Simulation summary

When N on Si's site next to Pt on Si's site in diamond cubic Si (space group Fd-3m) (charge 0, spin 1/2, about C1 symmetry, nucleus: Si with 4 Si at 2.35 to 2.38 Å, 3.81 Å from the atom with the most spin) is calculated with r²SCAN on HSE06 geometries (remark: this charge is never the stable one), the Voronoi atomic spin population ρ is 0.038 electrons.

We ran DD-PBE0 on HSE06 geometries on the Ge–H complex (Ge$_\text{Si}$–H$_\text{i}$) in 4H-SiC (4H polytype, charge 0, spin 1/2, on the quasi-cubic site of Si, about Cs symmetry, nucleus: Si with 4 C at 1.88 to 1.89 Å, 3.95 Å from the atom with the most spin) (remark: this charge is never the stable one) and found that its Voronoi atomic spin population ρ is 0.018 electrons.

When the Al–Ge complex (AlSi–GeSi) in α-quartz SiO$_{2}$ (charge 0, spin 1/2, about C1 symmetry, nucleus: O with 1 Si at 1.60 Å and 1 Al at 1.71 Å, 2.63 Å from the atom with the most spin) is calculated with r²SCAN on HSE06 geometries (remark: HSE06, which gave the structure, may spread the hole too far), the Voronoi atomic spin population ρ is 0.183 electrons.

When a vacancy of O next to a vacancy of O in monoclinic HfO2 (space group P21/c) (charge -1, spin 1/2, on the O site with 4 Hf at a mean 2.20 Å and the O site with 4 Hf at a mean 2.20 Å, about Ci symmetry, nucleus: Hf with 6 O at 2.04 to 2.26 Å, 3.32 Å from the atom with the most spin, mean of 2 alike) is calculated with PBEsol on HSE06 geometries, the Voronoi atomic spin population ρ is 0.072 electrons.

When the C–O complex (CSi–ON) in β-Si$_{3}$N$_{4}$ (space group P6$_{3}$/m, no. 176) (charge 0, spin 1/2, on the N site with 3 Si at a mean 1.73 Å, about Cs symmetry, nucleus: Si with 4 N at 1.73 to 1.74 Å, 4.68 Å from the atom with the most spin, mean of 2 alike) is calculated with HSE06, the Voronoi atomic spin population ρ is 0.002 electrons and the atomic d spin population ρ$_{d}$ (PAW sphere) is 0.001 electrons.